Computed values

Task: estimate the r2SCAN on r2SCAN+rVV10 geometries result for an F atom (bonded to Ta; one of 4 alike) of intact adsorbed TaF5 on amorphous Al2O3 with 7.2 OH per nm² (coverage 0.90 per nm²) (remark: one small patch, and a learned potential made the glass; the surface is metastable, as it has a lower form; a bond of the surface opens).
Answer: Bader charge on F in the ground state -0.63 e, Bader charge on core-ionised F, counting the hole's positive charge 0.05 e, increase in the adsorbate's Bader electron population with the core hole (an overestimate of the charge transfer) 0.21 and initial-state F 1s CLS range over like atoms (max − min) 0.24 eV

Q: What does r2SCAN meta-GGA give for F on O's site next to Ge on Si's site in α-quartz SiO2 in P3221 (charge +1, atom: F with 1 Si at 1.70 Å and 1 Ge at 1.95 Å, part of the defect)?
A: The ground-state Bader charge of F is -0.83 e.

Q: What does r2SCAN on r2SCAN+rVV10 geometries give for an F atom (bonded to Ru of the surface) of adsorbed atomic F on Ru(0001) with 1 ML of H in fcc sites (coverage 0.99 per nm²) (remark: at best metastable, as a reacted form is lower)?
A: The Bader charge on F in the ground state is -0.62 e, the Bader charge on core-ionised F, counting the hole's positive charge is -0.02 e and the increase in the adsorbate's Bader electron population with the core hole (an overestimate of the charge transfer) is 0.40.

Task: estimate the r2SCAN on r2SCAN+rVV10 geometries result for an F atom (bonded to Al and Ru of the surface; one of 2 alike) of reacted SF6 (split into F3S (on Ru), 2 × F (on Al and Ru) and F (on Al)) on clean RuAl(110) slab (coverage 1.00 per nm²) (remark: other products may be lower).
Answer: Bader charge on F in the ground state -0.83 e, Bader charge on core-ionised F, counting the hole's positive charge -0.09 e, increase in the adsorbate's Bader electron population with the core hole (an overestimate of the charge transfer) 0.34 and initial-state F 1s CLS range over like atoms (max − min) 0.06 eV

Task: estimate the r2SCAN on r2SCAN+rVV10 geometries result for an F atom (bonded to 2 Zr of the surface) of reacted hexafluorobutadiene (split into C4F4 (on O and Zr) and 2 × F (on Zr)) on bare monoclinic ZrO2(-111) (coverage 0.75 per nm²) (remark: other products may be lower).
Answer: Bader charge on F in the ground state -0.77 e, Bader charge on core-ionised F, counting the hole's positive charge -0.03 e and increase in the adsorbate's Bader electron population with the core hole (an overestimate of the charge transfer) 0.19

Q: What does r2SCAN meta-GGA give for a F interstitial in cubic HfN (hafnium nitride) in Fm-3m (most stable site, F next to 4 Hf and 4 N)?
A: The Bader charge on F is -0.80 e and the volume of the F atom's Bader basin is 6.8 Å^3.

Task: estimate the r2SCAN on r2SCAN+rVV10 geometries result for an F atom (bonded to Zn and In of the surface) of reacted HF (split into F (on In and Zn) and H (on O)) on bare amorphous InGaZnO4 (coverage 0.86 per nm²) (remark: one small patch, and a learned potential made the glass; other products may be lower).
Answer: Bader charge on F in the ground state -0.79 e, Bader charge on core-ionised F, counting the hole's positive charge -0.07 e and increase in the adsorbate's Bader electron population with the core hole (an overestimate of the charge transfer) 0.27

Q: What does r2SCAN on r2SCAN+rVV10 geometries give for an F atom (bonded to Si) of intact adsorbed SiF4 on clean Mo(110) (coverage 0.89 per nm²) (remark: at best metastable, as a reacted form is lower)?
A: The Bader charge on F in the ground state is -0.83 e, the Bader charge on core-ionised F, counting the hole's positive charge is -0.04 e and the increase in the adsorbate's Bader electron population with the core hole (an overestimate of the charge transfer) is 0.57.

Q: What does r2SCAN meta-GGA give for F migration by the interstitial mechanism in W in Im-3m (at the highest saddle for diffusion in three dimensions, F next to 5 W)?
A: The Bader charge on F is -0.85 e and the volume of the F atom's Bader basin is 7.1 Å^3.

Q: What does r2SCAN on r2SCAN+rVV10 geometries give for an F atom (bonded to 2 Hf of the surface) of reacted ClF3 (split into ClF (with no bond to the surface) and 2 × F (on Hf)) on amorphous HfO2 with 6.7 OH per nm² (coverage 0.84 per nm²) (remark: one small patch, and a learned potential made the glass; other products may be lower)?
A: The Bader charge on F in the ground state is -0.77 e, the Bader charge on core-ionised F, counting the hole's positive charge is -0.03 e and the increase in the adsorbate's Bader electron population with the core hole (an overestimate of the charge transfer) is 0.24.

Q: What does r2SCAN meta-GGA give for Al on Ga's site next to interstitial F in wurtzite GaN in P63mc (charge -1, atom: F with 1 Al at 1.81 Å, 2 Ga at 2.00 to 2.01 Å and 3 N at 2.27 to 2.34 Å, part of the defect)?
A: The ground-state Bader charge of F is -0.89 e.

Task: estimate the r2SCAN on r2SCAN+rVV10 geometries result for an F atom (in F5Mo; bonded to Mo; 4.0 Å above the adsorbate-free surface's top heavy atom) of reacted MoF6 (split into F5H2MoN (with NH2 from the slab, with no bond to the surface) and F (on Si)) on β-Si3N4(0001) with 6.0 NH2 and 6.0 NH per nm² (coverage 0.67 per nm²) (remark: other products may be lower; less sure, as electrons probably drifted into a level that the hole pulls down; a charge-transfer final state, so the main line may lie higher).
Answer: Bader charge on core-ionised F, counting the hole's positive charge 0.04 e and increase in the adsorbate's Bader electron population with the core hole (an overestimate of the charge transfer) 0.50

Task: estimate the r2SCAN meta-GGA result for a F dopant on a C site neighboring a P dopant on a C site in 4H-SiC in P6_3mc (4H polytype, charge 0, on the C site with 4 Si at 1.89 Å, atom: F with 1 Si at 1.60 Å, part of the defect).
Answer: ground-state Bader charge of F -0.94 e

Q: What does r2SCAN on r2SCAN+rVV10 geometries give for an F atom (bonded to C; one of 6 alike) of intact adsorbed hexafluorobutadiene on bare Co(0001) (coverage 1.19 per nm²)?
A: The Bader charge on F in the ground state is -0.65 e, the Bader charge on core-ionised F, counting the hole's positive charge is 0.02 e, the increase in the adsorbate's Bader electron population with the core hole (an overestimate of the charge transfer) is 0.79 and the initial-state F 1s CLS range over like atoms (max − min) is 0.34 eV.

Task: estimate the r2SCAN on r2SCAN+rVV10 geometries result for an F atom (bonded to Al of the surface) of reacted CF3 (split into CF2 (on Ni) and F (on Al)) on clean NiAl(110) slab (coverage 1.08 per nm²) (remark: other products may be lower).
Answer: Bader charge on F in the ground state -0.87 e, Bader charge on core-ionised F, counting the hole's positive charge -0.07 e and increase in the adsorbate's Bader electron population with the core hole (an overestimate of the charge transfer) 0.36

Q: What does r2SCAN on r2SCAN+rVV10 geometries give for an F atom (bonded to Al of the surface) of reacted SiF4 (split into F3Si (on Al and N) and F (on Al)) on clean AlN(10-10) slab (coverage 1.08 per nm²) (remark: other products may be lower)?
A: The Bader charge on F in the ground state is -0.86 e, the Bader charge on core-ionised F, counting the hole's positive charge is -0.03 e and the increase in the adsorbate's Bader electron population with the core hole (an overestimate of the charge transfer) is 0.15.